We ran GGA-PBEsol on the (010) surface of HgIn2PbCl4 (mercury indium lead chloride) [C2/m] (6.5 Å film) and found that its valence band maximum below the vacuum level is 5.0 eV.
We ran GGA-PBEsol on the (001) surface of ZnO (zinc oxide) [Pnma] (10.4 Å film) and found that its valence band maximum below the vacuum level is 5.4 eV. In experiments on ZnO (P63mc), the ionisation energy is 7.82 eV (photoemission threshold).
When a (010)-oriented Hg2 S2 Te3 Zn3 surface [Imm2] (6.4 Å film) is calculated with GGA-PBEsol, the valence band maximum below the vacuum level is 4.7 eV.
We ran LDA on the (001) surface of Sc2TiO5 [Cmcm] (5.0 Å film) and found that its valence band maximum below the vacuum level is 5.3 eV.
We ran r²SCAN on a (10-10)-oriented Br2 I1 K1 surface [R-3m] (9.1 Å film) and found that its valence band maximum below the vacuum level is 6.3 eV.
We ran r²SCAN on the (100) surface of CsNa2H3 [Immm] (8.2 Å film) and found that its valence band maximum below the vacuum level is 4.2 eV.
We ran r²SCAN on a (110)-oriented Cd1 Ge1 Li2 S4 surface [Pmn21] (10.2 Å film) and found that its valence band maximum below the vacuum level is 6.1 eV.
When the (11-20) surface of HgZnO2 (mercury zinc oxide) [R-3m] (4.8 Å film) is calculated with LDA, the valence band maximum below the vacuum level is 5.8 eV.